Computed values

1. IrNiZr (Imma): r2SCAN ρ 12.41 g/cc, mean nearest-neighbour distance 2.619 Å, lattice parameter a 4.864 Å, lattice constant b 5.298 Å, unit-cell parameter c 7.108 Å, mean bond length at the Ni site for 6-fold coordination 2.496 Å
2. Ba4Ta2O9 (P63/m), P substituting for O (4-fold site), 1 in 18: r2SCAN net spin magnetisation per cell 1 μB
3. (0001)-oriented Al2ScSi2 surface (P-3m1), film thickness 12.3 Å: r2SCAN specific surface energy 1.0 J m⁻²
4. Zn3CdSe2Te2 (Cm): PBEsol E_f -0.5 eV atom⁻¹
5. AlFe2Si (Pm-3m), neutral silicon-on-aluminum antisite defect (Si_Al) (8-fold site), 32-atom simulation cell: PBEsol density of electronic states g(E) within roughly 0.4 eV on either side of the Fermi level 0.787 states/eV per atom
6. AuLa2Ge (P2_1/m), neutral germanium vacancy defect (Vac_Ge), 32 atoms per supercell, pure elements as reference: r2SCAN formation energy 2.3 eV
7. BaCoTaO5 (C2/c): r2SCAN maximum local spin moment 2.883 μB
8. Nb4TaSi3 (I4/mcm): r2SCAN+SOC (remark: doubtful: it includes the strain energy of another functional's geometry) E_f -0.7 eV atom⁻¹